Simulation summary

Within PBEsol on HSE06 geometries, substitutional Ir on the Ga site (Ir<sub>Ga</sub>) in GaAs (charge +1, spin 1/2, about C3v symmetry, nucleus: As with 4 Ga at 2.45 to 2.46 Å, 6.22 Å from the atom with the most spin, mean of 3 alike) (remark: sensitive to the k-mesh; rough, as it's sensitive to the k-mesh) is found to have a quadrupole coupling eQVzz/h of ⁷⁵As of 10.7 MHz.